crystal & symmetry & case & functional & remark & result \\
\hline
Ge–Ge oxidation in GeH(GeH3)F–GeH3 (Ge cluster model) by HO2⁻(aq) & - & 3 extra explicit H2O, [etchant] = 1 M, multistep oxidation pathway & ωB97M-V/SMD//B3LYP-D4 & this method missed its lab check; ωB97M-V's barriers for Ge and SiGe are far above those from measured etch rates & ΔG‡ component at 25 °C from the electronic energy in vacuum 77.2 kJ/mol; continuum solvation contribution to ΔG‡ at 25 °C 14.3 kJ/mol; zero-point vibrational energy (ZPVE) contribution to the Gibbs energy of activation at 25 °C -4.7 kJ/mol; thermal enthalpy component of the free energy barrier at 25 °C -2.0 kJ/mol; entropic barrier −TΔS‡ at 25 °C 4.4 kJ/mol \\
diffusion of the Sc vacancy along the coincidence interface of Al3Sc(111) with two sheets of graphene & - & cell matching 3:16, misorientation 30°, strain on graphene 1.8%/1.8% & r²SCAN+rVV10 & the same calculation in r2SCAN missed its lab check; an idealized interface & energy of the defect at the boundary minus that of the same defect in bulk Al3Sc 0.00 eV \\
rhombohedral MoS2 & - & Sn_S defect, lattice site of multiplicity 3 and Wyckoff letter a, bonded to 3 Mo, bond lengths averaging 2.40 Å & r²SCAN+rVV10 & - & tin Bader net charge at a total defect charge of -1 0.47 e; tin Bader net charge at a total defect charge of -2 0.39 e \\
diamond cubic Si & - & (Sn_Si + F_i) complex, charge 0, spin 1/2, about Cs symmetry, nucleus: Si with 4 Si at 2.33 to 2.37 Å, 3.22 Å from the atom with the most spin, mean of 2 alike & r²SCAN on HSE06 geometries & this charge is never the stable one; probably depends on the cell's size & net spin within the atom's Voronoi cell 0.019 electrons \\
amorphous oxide of In and Zn in the atomic ratio 2:1 & - & In atom (neighbours O at 2.08, 2.13, 2.13, 2.18, 2.25 and 2.49 Å; nearest metal Zn at 3.09 Å; 5.25 Å from the defect) at an O vacancy (charge +1; the missing O was bonded to 1 In and 2 Zn; nearest metals Zn at 1.8 Å, In at 2.1 Å, Zn at 2.5 Å, In at 3.5 Å and In at 3.5 Å) & LAK on r²SCAN geometries & not checked against measurements; a learned potential made the glass; the isotropic part lacks core polarization; this form is never the stable one in HSE06 & A_iso(¹¹⁵In) 30.1 MHz; ¹¹⁵In HFCC (smallest-magnitude principal component) 28.7 MHz; ¹¹⁵In HFCC (intermediate-magnitude principal component) 28.8 MHz; largest-magnitude eigenvalue of the In-115 hyperfine matrix 32.8 MHz \\
an N vacancy in a stack of orthorhombic Hf0.5Zr0.5O2 between TiN(111) electrodes & - & 3.5 Å inside the electrode from interface 1, at a site bonded to 6 Ti, 6.3×10¹³ per cm² & HSE06 & one site in one model; run without spin; not checked against measurements & ΔE_f at the gate-electrode Fermi level, N2 molecules as reference 2.78 eV \\
isolated neutral Cl–Hf atom pair & - & lowest electronic state found, head-on collision, vs. center-of-mass energy & scalar-relativistic Hartree-Fock & not checked against measurements; lacks spin-orbit coupling, which matters here & r_min at 1 eV 1.804 angstrom; r_min at 3 eV 1.736 angstrom; r_min at 10 eV 1.583 angstrom; r_min at 30 eV 1.362 angstrom; r_min at 100 eV 1.071 angstrom \\
the reaction CNH2* → NH2* + C* on Mo(110) & - & - & optB88-vdW//rev-vdW-DF2 & the same calculation in rev-vdW-DF2 missed its lab check & reaction barrier measured from the adsorbed reactant 1.03 eV \\
OH⁻ attack on a Si(OH)3-OSiF3 cluster representing SiO2 with Si–O bond rupture in aqueous medium & - & 3 additional explicit H₂O, etchant at 1 mol L⁻¹, associative reaction path & PBE0-D3(BJ)/SMD//B3LYP-D4 & this method missed its lab check & Gibbs free energy of the reactant complex relative to the separated reactants at 25 °C -28.0 kJ/mol; first transition-state Gibbs energy referenced to infinitely separated reactants (silicon–oxygen bond formation and 2 hydrogen transfers, 25 °C) 28.3 kJ/mol; ΔG(separated reactants → intermediate adduct) at 25 °C -14.2 kJ/mol; ΔG_TS2 relative to the free reactants (Si-O breaking, T = 25 °C) -3.2 kJ/mol; Gibbs energy ΔG of the post-reactive complex relative to the reactants at infinite separation (25 °C) -46.4 kJ/mol \\
amorphous HfO2 with no terminating surface groups & - & MoO2Cl2 adsorbed on a full inhibitor layer of butanethiol (bound by BuSH → C4H9S* + H*; 0.8 per nm²), surface cell area 1.19 nm² & transition-state theory on rev-vdW-DF2//r²SCAN+rVV10 & not checked against measurements; one patch of a glass that a learned potential made; with estimated vibrations & Arrhenius activation energy for molecular desorption (400 °C) 2.01 eV; log10 of the molecular desorption rate constant in s⁻¹ at 250 °C -0.7; log10 of the molecular desorption rate constant in s⁻¹ at 400 °C 3.6; log10 of the molecular desorption rate constant in s⁻¹ at 550 °C 6.3 \\
monoclinic ZrO2 & P21/c & vanadium (V, which isn't a vacancy) on Zr's site & DD-RSH-CAM & less sure for a partly filled d or f shell; this method missed its lab check & charge-state transition level (1+/0) referenced to the VBM 1.93 eV; donor ionization energy (1+/0) 4.36 eV; acceptor ionization energy (0/1-) 2.62 eV; charge-state transition level (0/1-) under the CBM 3.67 eV; charge-state transition level (1-/2-) referenced to the VBM 5.07 eV; charge-state transition level (1-/2-) under the CBM 1.22 eV \\
gas-phase reaction TiCp2(NH2)2 → TiCp2(NH2) + NH2 & - & - & PBE0-D3(BJ) & not checked against measurements & bond strength as the dissociation enthalpy at T = 298 K 210.4 kJ/mol; reaction entropy ΔS_r (298 K, 1 bar) 162 J/(mol K) \\